DFT results

Crystal & Symmetry & System & Method & Remark & Ionization energy [eV] \\
\hline
rubidium pentafluoroantimonate & Cmcm, No. 63 & (001) face, 10.2 Å film & r²SCAN+D4 & - & 6.41 \\
Cd$_{3}$S$_{2}$Se & P6$_{3}$mc, No. 186 & (10-10) face, 3.6 Å film & r2SCAN meta-GGA & - & 5.84 \\
RaBe$_{2}$P$_{2}$ & I4/mmm, No. 139 & (100) face, 11.3 Å film & r²SCAN+D3(BJ)-ATM & - & 3.94 \\
PbTe2 & Pnnm & (010) surface, 11.8 Å film & r2SCAN meta-GGA & - & 4.39 \\
GaS$_{2}$ & P-1, No. 2 & 2D form, 1 layer & MGGAC & - & 5.56 \\
potassium gold chloride (KAuCl₂) & C2/m & (100) slab, 12.2 Å film & mBEEF & - & 6.79 \\
ordered Mg$_{0.5}$Cd$_{0.5}$S$_{0.5}$Se$_{0.5}$ & P4/mmm, No. 123 & (110) face, 16.3 Å film & HSE06 hybrid DFT & - & 5.36 \\
Hf3Pt2Se10 & C2/m & sheet, 1 layer & r²SCAN+D3(BJ)+SOC & - & 5.47 \\
Hg$_{2}$As$_{3}$Br & C2/c, No. 15 & (110) face, 12.1 Å film & HSE06 hybrid DFT & - & 5.92 \\
uranium nitride chloride & P4/nmm, No. 129 & (100) face, 3.8 Å film & HSE06 hybrid DFT & - & 5.35 \\
lithium hafnium chloride & R-3, No. 148 & 2D form, 1 layer & r²SCAN+D3(BJ)-ATM & - & 8.52 \\
SbVO$_{4}$ & P2$_{1}$/c, No. 14 & (001) face, 7.7 Å film & HISS & not the ground state & 6.58 \\
BaCrS$_{2}$ & P4/nmm, No. 129 & (100) face, 11.4 Å film & HSE06 hybrid DFT & - & 3.81 \\
TiSn$_{3}$S$_{2}$Se$_{6}$ & - & 2D form & WC & - & 5.93 \\
CdHg4Se4Te & I-4m2 & (100) surface, 4.4 Å film & GGA-PBEsol & - & 5.15 \\
Cd$_{2}$In$_{2}$O$_{5}$ & R3m, No. 160 & (11-20) face, 3.5 Å film & HSE06 hybrid DFT & - & 6.56 \\
calcium metagermanate perovskite & Pnma, No. 62 & (100) face, 8.0 Å film & vdW-DF3-opt2 & - & 6.49 \\
Na$_{2}$ZrTeO$_{6}$ & R-3, No. 148 & (11-20) face, 5.5 Å film & sX-LDA & - & 7.29 \\
ordered In$_{0.5}$Ga$_{0.5}$Se$_{0.5}$Te$_{0.5}$ & P3m1, No. 156 & 2D form, 3 layers & HSE06+D3 & doubtful & 5.79 \\
monocalcium aluminate & P2$_{1}$/m, No. 11 & (010) face, 3.8 Å film & HSE06 hybrid DFT & - & 6.37 \\
orthorhombic TlO$_{4}$Cl & - & (001) face, 7.5 Å film & r2SCAN meta-GGA & - & 7.67 \\
CsAlTe2 & C2/c & (001) surface, 11.9 Å film & r2SCAN meta-GGA & - & 5.11 \\
Rb$_{2}$VF$_{2}$Cl$_{4}$ & C2/m, No. 12 & (110) face, 5.6 Å film & GGA-PBEsol & - & 5.49 \\
beryllium silver tin sulfide (BeAg₂SnS₄) & I4̄2m & (100) slab, 7.9 Å film & GGA-PBEsol & - & 5.29 \\
Hg$_{3}$STe$_{2}$ & Cmc2$_{1}$, No. 36 & (100) face, 20.0 Å film & SG4 & - & 4.86 \\
Li2SnF6 & P42/mnm & (001) surface, 4.6 Å film & DFT-LDA & - & 8.83 \\
Rb2CdZn2S4 & C2/m & (010) surface, 3.9 Å film & GGA-PBEsol & - & 4.45 \\
ZnPSeS$_{2}$ & - & 2D form & HSE06 hybrid DFT & - & 6.53 \\
shcherbinaite (vanadium pentoxide) & - & (100) face, 5.3 Å film & HSE06 hybrid DFT & - & 9.64 \\
Zn$_{3}$S$_{2}$Te & P3m1, No. 156 & (11-20) face, 7.9 Å film & r²SCAN+rVV10+SOC & - & 5.69 \\
Rb$_{2}$HOCl & P2$_{1}$/m, No. 11 & (010) face, 6.6 Å film & mTASK & - & 4.17 \\
Ba$_{2}$TlPCl$_{2}$ & P-6m2, No. 187 & (11-20) face, 6.7 Å film & GGA-PBEsol & - & 2.76 \\